Computed values

formula & case & functional & average distance between the defect Al and its 4 neighbouring Te atoms in a supercell of 64 lattice sites sampled at a single k-point [angstrom] \\
\hline
zinc telluride & complex formed by aluminum at the zinc position and a zinc-site vacancy ($\mathrm{Al_{Zn}}$–$\mathrm{V_{Zn}}$), Cs-symmetric defect, net charge -1 & RPBE at r²SCAN's lattice & 2.646 \\